DFT results

CuNi9O10 (P-1)
functional: Meep, on r2SCAN+U with the gap of HSE06
wire-grid PER at 248 nm: 3.7 dB
transmittance of the wire-grid polariser at a wavelength of 248 nm: 89 %

Fe13Ti7O30 (P1)
functional: Meep, on r2SCAN+U with the gap of HSE06
wire-grid PER at 248 nm: 23.8 dB
transmittance of the wire-grid polariser at a wavelength of 248 nm: 50 %

Ni6GeO8 (Fm-3m)
functional: Meep, on r2SCAN+U with the gap of HSE06
wire-grid PER at 248 nm: 7.9 dB
transmittance of the wire-grid polariser at a wavelength of 248 nm: 72 %

CuNi3O6 (P-1), gap: HSE06, wavelength: 248, period: 100, width: 30, height: 150
functional: Meep, on r2SCAN
wire-grid PER at 248 nm: 17.6 dB
transmittance of the wire-grid polariser at a wavelength of 248 nm: 42 %

BaHgSn (P63/mmc), gap: HSE06, wavelength: 248, period: 100, width: 30, height: 150
functional: Meep, on PBEsol
wire-grid PER at 248 nm: 21.8 dB
transmittance of the wire-grid polariser at a wavelength of 248 nm: 45 %

Li2Sr3Bi3 (Cmcm), gap: HSE06, wavelength: 248, period: 100, width: 30, height: 150
functional: Meep, on r2SCAN+rVV10
wire-grid PER at 248 nm: 21.2 dB
transmittance of the wire-grid polariser at a wavelength of 248 nm: 45 %

Pb2As3O6Br (P21/m)
functional: Meep, on r2SCAN+rVV10 with the gap of HSE06
wire-grid PER at 248 nm: 7.6 dB
transmittance of the wire-grid polariser at a wavelength of 248 nm: 75 %

Ni2GeO4 (Fd-3m)
functional: Meep, on r2SCAN+U with the gap of HSE06
wire-grid PER at 248 nm: 2.6 dB
transmittance of the wire-grid polariser at a wavelength of 248 nm: 91 %

YScO2 (R-3m)
functional: Meep, on r2SCAN
wire-grid PER at 248 nm: 6.9 dB
transmittance of the wire-grid polariser at a wavelength of 248 nm: 60 %

Ba3PdIn2 (C2/c)
functional: Meep, on r2SCAN
wire-grid PER at 248 nm: 14.6 dB
transmittance of the wire-grid polariser at a wavelength of 248 nm: 39 %

lautite (CuAsS)
functional: Meep, on r2SCAN
wire-grid PER at 248 nm: 19.5 dB
transmittance of the wire-grid polariser at a wavelength of 248 nm: 50 %

MnSiO3 (C2/c)
functional: Meep, on r2SCAN+U with the gap of HSE06
wire-grid PER at 248 nm: 0.2 dB
transmittance of the wire-grid polariser at a wavelength of 248 nm: 98 %

L12 Cu3Ag (Pm-3m)
functional: Meep, on r2SCAN
wire-grid PER at 248 nm: 18.0 dB
transmittance of the wire-grid polariser at a wavelength of 248 nm: 43 %

CoZn2 (I41/amd)
functional: Meep, on r2SCAN
wire-grid PER at 248 nm: 27.7 dB
transmittance of the wire-grid polariser at a wavelength of 248 nm: 52 %

Sc3IrO6 (R-3)
functional: Meep, on r2SCAN with the gap of HSE06
wire-grid PER at 248 nm: 6.8 dB
transmittance of the wire-grid polariser at a wavelength of 248 nm: 78 %

MgV2O6 (P-1)
functional: Meep, on r2SCAN with the gap of HSE06
wire-grid PER at 248 nm: 21.9 dB
transmittance of the wire-grid polariser at a wavelength of 248 nm: 47 %

Ba10Ge7O3 (P-6m2)
functional: Meep, on r2SCAN+rVV10
wire-grid PER at 248 nm: 24.7 dB
transmittance of the wire-grid polariser at a wavelength of 248 nm: 44 %

ScZr2In (I4/mmm)
functional: Meep, on r2SCAN+rVV10
wire-grid PER at 248 nm: 22.8 dB
transmittance of the wire-grid polariser at a wavelength of 248 nm: 44 %

Gd2O2Te (I4/mmm), gap: own, wavelength: 248, period: 100, width: 30, height: 150
functional: Meep, on r2SCAN
wire-grid PER at 248 nm: 47.3 dB
transmittance of the wire-grid polariser at a wavelength of 248 nm: 41 %

GdScO3 (Pnma)
functional: Meep, on r2SCAN with the gap of HSE06
wire-grid PER at 248 nm: 0.2 dB
transmittance of the wire-grid polariser at a wavelength of 248 nm: 100 %

Fe2Co5Ge (Pbam)
functional: Meep, on r2SCAN
wire-grid PER at 248 nm: 20.9 dB
transmittance of the wire-grid polariser at a wavelength of 248 nm: 44 %

SrCu2O3 (Cmmm)
functional: Meep, on r2SCAN+U with the gap of HSE06
wire-grid PER at 248 nm: 12.8 dB
transmittance of the wire-grid polariser at a wavelength of 248 nm: 56 %

YAgSi (P-62m)
functional: Meep, on r2SCAN
wire-grid PER at 248 nm: 24.4 dB
transmittance of the wire-grid polariser at a wavelength of 248 nm: 45 %

MnFe3O5 (Cmcm)
functional: Meep, on r2SCAN+U with the gap of HSE06
wire-grid PER at 248 nm: 19.8 dB
transmittance of the wire-grid polariser at a wavelength of 248 nm: 50 %

LiBC (P63/mmc)
functional: Meep, on r2SCAN with the gap of HSE06
wire-grid PER at 248 nm: 20.4 dB
transmittance of the wire-grid polariser at a wavelength of 248 nm: 46 %

SrHgSn (P63mc)
functional: Meep, on r2SCAN+rVV10
wire-grid PER at 248 nm: 19.0 dB
transmittance of the wire-grid polariser at a wavelength of 248 nm: 45 %

Sc2ZnN (P63/mmc)
functional: Meep, on r2SCAN
wire-grid PER at 248 nm: 34.2 dB
transmittance of the wire-grid polariser at a wavelength of 248 nm: 44 %

NiPtF6 (R-3)
functional: Meep, on r2SCAN with the gap of HSE06
wire-grid PER at 248 nm: 11.0 dB
transmittance of the wire-grid polariser at a wavelength of 248 nm: 65 %

Cs2V5O13 (I4mm)
functional: Meep, on r2SCAN+U with the gap of HSE06
wire-grid PER at 248 nm: 11.4 dB
transmittance of the wire-grid polariser at a wavelength of 248 nm: 67 %

SbTeSe3 (P21/m)
functional: Meep, on r2SCAN+rVV10
wire-grid PER at 248 nm: 21.6 dB
transmittance of the wire-grid polariser at a wavelength of 248 nm: 45 %

MgCd2ZnTe4 (I-4)
functional: Meep, on r2SCAN with the gap of HSE06
wire-grid PER at 248 nm: 44.0 dB
transmittance of the wire-grid polariser at a wavelength of 248 nm: 38 %

Ti6VO12 (R-3)
functional: Meep, on r2SCAN
wire-grid PER at 248 nm: 20.8 dB
transmittance of the wire-grid polariser at a wavelength of 248 nm: 51 %